Calculated properties

amorphous In-Ga-Zn oxide (In:Ga:Zn = 1:3:2), Ga atom (neighbours O at 1.81, 1.88, 1.92 and 1.92 Å; H at 2.00 Å; nearest metal Ga at 2.86 Å; 1.89 Å from the defect) at an O vacancy holding one H (charge 0; as H on metal; the missing O was bonded to 3 Ga; nearest metals Ga at 1.9 Å, Ga at 1.9 Å, Ga at 2.5 Å, Ga at 3.3 Å and Ga at 3.3 Å) / HSE06 on r²SCAN geometries (remark: not checked against measurements; a learned potential made the glass; this method's Ga and In couplings were 30 to 70% too small in two measured radicals; the isotropic part lacks core polarization; this form is never the stable one in HSE06) / isotropic ⁶⁹Ga hyperfine coupling 63.5 MHz / principal ⁶⁹Ga hyperfine value (smallest in size) 59.9 MHz / principal ⁶⁹Ga hyperfine value (middle in size) 60.1 MHz / principal ⁶⁹Ga hyperfine value (largest in size) 70.6 MHz
acetic acid adsorbed on fluorinated monoclinic HfO2(-111), with 18.3 F per nm², molecular adsorption, coverage 0.76 nm⁻² / r²SCAN+rVV10 (remark: the surface is metastable, as it has a lower form; a bond of the surface opens) / shortest bond from adsorbate O to surface Hf 2.16 Å / shortest hydrogen bond (O-H···F, from the adsorbate's H to the acceptor) 1.60 Å / largest change in C-O bond length on adsorption -0.059 Å / largest change in O-H bond length on adsorption 0.027 Å / largest change in C-C bond length on adsorption -0.015 Å